Calculated properties

Task: estimate the r2SCAN result for NaSrCu₂Sb₂ [P-3m1].
Answer: ρ(300 K) 15 μΩ·cm

Task: estimate the r2SCAN result for SrPd2Ge [R-3m].
Answer: ρ(300 K) 15 μΩ·cm